β-Si₃N₄(0001) with a mixed termination of 6.0 OH nm⁻² and 6.0 NH nm⁻², etch step (*N)Si(OH)3 + H2O(g) + H2O(g) → *NH + H2O(g) + Si(OH)4(g) (H2O breaking the last Si-N back bond, with a second H2O as the proton's relay; once the site has reacted with 2 H2O), 1.50 nm² cell | rev-vdW-DF2//r2SCAN+rVV10 (remark: not checked against measurements; the reference surface relaxed to a lower form; the surface is metastable, as it has a lower form) | ΔE_ads of the co-adsorbed reactant pair (negative if favorable): -1.14 eV | reaction energy from separated reactants to separated products: -0.03 eV | energy change on forming the adsorbed products from the separated reactants: -1.45 eV | ΔE_des for removal of both gas-phase products: 1.42 eV
α-cristobalite SiO2(101) with 4.9 single silanols per nm², reaction O-H* + GeCl4 + H2O → O-GeCl3* + HCl + H2O (first ligand exchange), 1.63 nm² cell | HSE06-D3(BJ)//r2SCAN+rVV10 with a ωB97M-V cluster correction (remark: not checked against measurements) | pre-reaction co-adsorption energy of both molecules, negative if bound: -1.26 eV | reaction energy from separated reactants to separated products: -0.05 eV | pre-desorption reaction energy E_rxn (vs. separated reactants): -0.68 eV | product desorption energy, both gaseous products: 0.63 eV
amorphous Si₂N₂O terminated with 1.7 NH₂, 3.4 OH and 3.4 NH groups per nm², etch step (*NH)2(*O)Si(OH) + HF(g) + HF(g) → (*NH)(*O)SiF(OH) + *NH2 + HF(g) (HF breaking the Si-N back bond, with a second HF as the proton's relay), at the Si that starts bonded to O at 1.62, O at 1.66, N at 1.70 and N at 1.73 Å, whose 1.73 Å bond breaks, 1.18 nm² cell | rev-vdW-DF2//r2SCAN+rVV10 (remark: not checked against measurements; one patch of a glass that a learned potential made; one site of one small amorphous model; the surface is metastable, as it has a lower form) | ΔE_ads of the co-adsorbed reactant pair (negative if favorable): -1.68 eV